Computed values

compound, space group, system, method, remark, result
Ru2CoNiAl4, P4mm, -, MACE-MPA-0 (machine-learned potential), -, shear modulus (Hill average) 106.5 GPa; Young's modulus (Hill average) 267.6 GPa; elastic constant C11 303.2 GPa; elastic constant C12 124.9 GPa; elastic constant C13 116.3 GPa; elastic constant C33 327.1 GPa
Ba-Rh-Ir-Sn compound BaRhIrSn2, "P4/nmm, tetragonal", -, SevenNet-l3i5 (machine-learned potential), -, shear modulus (Hill average) 17.73 GPa; Young's modulus (Hill average) 49.79 GPa; elastic constant C11 115.8 GPa; elastic constant C12 59.46 GPa; elastic constant C13 79.95 GPa; elastic constant C33 113.3 GPa
ordered Cd0.8Hg0.2O, "I4/m, tetragonal", -, SevenNet-0 (machine-learned potential), -, shear modulus (Hill average) 37.01 GPa; Young's modulus (Hill average) 101.3 GPa; elastic constant C11 170.5 GPa; elastic constant C12 102.7 GPa; elastic constant C13 108.8 GPa; elastic constant C33 173.7 GPa
ordered Sn1.5Ge2.5Pb3, "Cm, monoclinic", -, PET-MAD-S 1.6 (machine-learned potential), -, shear modulus (Hill average) 18.55 GPa; Young's modulus (Hill average) 48.72 GPa; Poisson's ratio (Hill average) 0.313; longitudinal speed of sound in a polycrystal 3.124 km/s; transverse speed of sound in a polycrystal 1.629 km/s; elastic Debye temperature 168.7 K
Fe-Ru-Pd compound Fe2Ru9Pd, "P4/mmm, tetragonal", -, PET-OMat-S (machine-learned potential), -, shear modulus (Hill average) 157.0 GPa; Young's modulus (Hill average) 384.8 GPa; elastic constant C11 379.5 GPa; elastic constant C12 162.8 GPa; elastic constant C13 161.7 GPa; elastic constant C33 373.6 GPa
Mn3STe2, "Imm2, orthorhombic", -, PET-OMat-S (machine-learned potential), not the ground state, shear modulus (Hill average) 10.79 GPa; Young's modulus (Hill average) 28.97 GPa; Poisson's ratio (Hill average) 0.343; longitudinal speed of sound in a polycrystal 3.202 km/s; transverse speed of sound in a polycrystal 1.566 km/s; elastic Debye temperature 171.6 K
TlUF6, R-3, -, HISS, doubtful, shear modulus (Hill average) 5.12 GPa; Young's modulus (Hill average) 12.89 GPa; elastic constant C11 24.53 GPa; elastic constant C12 10.20 GPa; elastic constant C13 3.29 GPa; elastic constant C33 9.64 GPa
Sc-Pt-In compound ScPt5In2, "I4/mmm, tetragonal", -, PET-OMat-S (machine-learned potential), -, shear modulus (Hill average) 62.99 GPa; Young's modulus (Hill average) 168.0 GPa; elastic constant C11 230.1 GPa; elastic constant C12 126.2 GPa; elastic constant C13 142.8 GPa; elastic constant C33 231.2 GPa
zirconium niobium platinum antimonide (ZrNbPt12Sb2), "I4/mmm, tetragonal", -, PET-OMat-S (machine-learned potential), -, shear modulus (Hill average) 48.85 GPa; Young's modulus (Hill average) 134.7 GPa; elastic constant C11 223.3 GPa; elastic constant C12 164.5 GPa; elastic constant C13 158.6 GPa; elastic constant C33 261.6 GPa
Rh3GaC, Pm-3m, -, HSE06 hybrid DFT, -, shear modulus (Hill average) 88.48 GPa; Young's modulus (Hill average) 237.5 GPa; elastic constant C11 396.3 GPa; elastic constant C12 177.3 GPa; elastic constant C44 76.71 GPa; Poisson's ratio (Hill average) 0.342
HgMn6Se7, I-4m2, -, MACE-MPA-0 (machine-learned potential), -, shear modulus (Hill average) 12.77 GPa; Young's modulus (Hill average) 34.65 GPa; elastic constant C11 61.54 GPa; elastic constant C12 25.32 GPa; elastic constant C13 34.58 GPa; elastic constant C33 50.29 GPa
ordered Cd0.6Hg0.4Te, "Imm2, orthorhombic", -, PET-OMAD-S (machine-learned potential), -, shear modulus (Hill average) 11.60 GPa; Young's modulus (Hill average) 31.70 GPa; Poisson's ratio (Hill average) 0.366; longitudinal speed of sound in a polycrystal 2.876 km/s; transverse speed of sound in a polycrystal 1.322 km/s; elastic Debye temperature 136.3 K
SbAlB2P4, "P3m1, trigonal", -, PET-MAD-S 1.6 (machine-learned potential), -, shear modulus (Hill average) 33.51 GPa; Young's modulus (Hill average) 86.04 GPa; elastic constant C11 145.0 GPa; elastic constant C12 53.88 GPa; elastic constant C13 24.00 GPa; elastic constant C33 114.5 GPa
Fe5Zn4Si, P4/mmm, -, PET-OMat-S (machine-learned potential), -, shear modulus (Hill average) 54.70 GPa; Young's modulus (Hill average) 144.8 GPa; elastic constant C11 226.4 GPa; elastic constant C12 84.41 GPa; elastic constant C13 120.9 GPa; elastic constant C33 143.2 GPa
Ba2IrNiO6, Fm-3m, -, CHGNet 0.3.0 (machine-learned potential), -, shear modulus (Hill average) 48.17 GPa; Young's modulus (Hill average) 128.4 GPa; elastic constant C11 183.2 GPa; elastic constant C12 100.8 GPa; elastic constant C44 53.47 GPa; Poisson's ratio (Hill average) 0.333
HfZrFe4, P-3m1, -, MACE-MPA-0 (machine-learned potential), -, shear modulus (Hill average) 58.47 GPa; Young's modulus (Hill average) 156.0 GPa; elastic constant C11 237.6 GPa; elastic constant C12 119.4 GPa; elastic constant C13 110.3 GPa; elastic constant C33 257.4 GPa
vanadium molybdenum boride (VMoB2), "Amm2, orthorhombic", -, PET-OMat-S (machine-learned potential), -, shear modulus (Hill average) 201.4 GPa; Young's modulus (Hill average) 487.8 GPa; Poisson's ratio (Hill average) 0.211; longitudinal speed of sound in a polycrystal 8.753 km/s; transverse speed of sound in a polycrystal 5.296 km/s; elastic Debye temperature 816.0 K
CoPt3Fe12, P4/mmm, -, EAM (force field), doubtful: it relaxed to a cell whose proportions differ from the given one's by over 8%, shear modulus (Hill average) 88.96 GPa; Young's modulus (Hill average) 235.8 GPa; elastic constant C11 381.3 GPa; elastic constant C12 114.0 GPa; elastic constant C13 190.1 GPa; elastic constant C33 277.2 GPa
MgLi2SiTe4, I-42m, -, vdW-DF-cx, -, shear modulus (Hill average) 11.25 GPa; Young's modulus (Hill average) 29.98 GPa; elastic constant C11 39.81 GPa; elastic constant C12 25.60 GPa; elastic constant C13 24.57 GPa
lanthanum iridium germanide (La4Ir3Ge), "Pmm2, orthorhombic", -, MACE-MPA-0 (machine-learned potential), -, shear modulus (Hill average) 20.87 GPa; Young's modulus (Hill average) 57.36 GPa; Poisson's ratio (Hill average) 0.374; longitudinal speed of sound in a polycrystal 3.211 km/s; transverse speed of sound in a polycrystal 1.440 km/s; elastic Debye temperature 165.7 K
ordered Sr2Al2.5Ga0.5, "Amm2, orthorhombic", -, SevenNet-0 (machine-learned potential), -, shear modulus (Hill average) 12.02 GPa; Young's modulus (Hill average) 32.05 GPa; Poisson's ratio (Hill average) 0.333; longitudinal speed of sound in a polycrystal 3.970 km/s; transverse speed of sound in a polycrystal 1.985 km/s; elastic Debye temperature 212.9 K
Zn2SiSe4, "Fd-3m, cubic", in the unit cell of Ni2SiSe4, optPBE-vdW, -, shear modulus (Hill average) 24.53 GPa; Young's modulus (Hill average) 68.21 GPa; elastic constant C11 118.8 GPa; elastic constant C12 96.49 GPa; elastic constant C44 41.26 GPa; Poisson's ratio (Hill average) 0.391
Zr-Cu-In compound Zr5Cu2In, "I4/mmm, tetragonal", -, PET-OMat-S (machine-learned potential), -, shear modulus (Hill average) 39.24 GPa; Young's modulus (Hill average) 103.7 GPa; elastic constant C11 137.7 GPa; elastic constant C12 74.88 GPa; elastic constant C13 79.64 GPa; elastic constant C33 130.4 GPa
Nb-Ru-Mo compound Nb3Ru2Mo2, "R-3m, rhombohedral", -, PET-OMat-S (machine-learned potential), -, shear modulus (Hill average) 80.28 GPa; Young's modulus (Hill average) 214.6 GPa; elastic constant C11 323.2 GPa; elastic constant C12 163.5 GPa; elastic constant C13 169.5 GPa; elastic constant C33 319.0 GPa
hafnium niobium chromium carbide (HfNb2CrC4), "C2/m, monoclinic", -, MACE-MPA-0 (machine-learned potential), -, shear modulus (Hill average) 159.9 GPa; Young's modulus (Hill average) 400.1 GPa; Poisson's ratio (Hill average) 0.251; longitudinal speed of sound in a polycrystal 7.420 km/s; transverse speed of sound in a polycrystal 4.277 km/s; elastic Debye temperature 635.2 K
Pb2NbIrO6, Fm-3m, -, r2SCAN meta-GGA, -, shear modulus (Hill average) 41.91 GPa; Young's modulus (Hill average) 117.5 GPa; elastic constant C11 346.8 GPa; elastic constant C12 126.4 GPa; elastic constant C44 18.96 GPa
Sc3PBi2, "P-3m1, trigonal", -, SevenNet-0 (machine-learned potential), -, shear modulus (Hill average) 20.94 GPa; Young's modulus (Hill average) 57.22 GPa; elastic constant C11 96.28 GPa; elastic constant C12 52.65 GPa; elastic constant C13 62.39 GPa; elastic constant C33 95.49 GPa
CdGeI4, "C2/m, monoclinic", -, BEEF-vdW, -, shear modulus (Hill average) 5.49 GPa; Young's modulus (Hill average) 14.18 GPa; Poisson's ratio (Hill average) 0.292
W-Mo-Cu-Co compound W3MoCu2Co10, "P4/mmm, tetragonal", -, PET-OMat-S (machine-learned potential), -, shear modulus (Hill average) 114.5 GPa; Young's modulus (Hill average) 295.8 GPa; elastic constant C11 424.0 GPa; elastic constant C12 84.77 GPa; elastic constant C13 195.6 GPa; elastic constant C33 334.3 GPa
Mn-Fe-Pt compound MnFe2Pt9, "P4/mmm, tetragonal", -, MACE-MPA-0 (machine-learned potential), not the ground state, shear modulus (Hill average) 93.93 GPa; Young's modulus (Hill average) 249.3 GPa; elastic constant C11 335.1 GPa; elastic constant C12 193.5 GPa; elastic constant C13 193.6 GPa; elastic constant C33 331.6 GPa
Fe-Cu compound Fe3Cu4, "R3, rhombohedral", -, MACE-MPA-0 (machine-learned potential), -, shear modulus (Hill average) 47.33 GPa; Young's modulus (Hill average) 127.1 GPa; elastic constant C11 227.5 GPa; elastic constant C12 101.0 GPa; elastic constant C13 78.43 GPa; elastic constant C33 241.7 GPa
magnesium tin oxide (MgSnO2), "I4mm, tetragonal", -, r2SCAN+D3(BJ), -, shear modulus (Hill average) 27.01 GPa; Young's modulus (Hill average) 72.35 GPa; elastic constant C11 125.9 GPa; elastic constant C12 115.1 GPa; elastic constant C13 34.12 GPa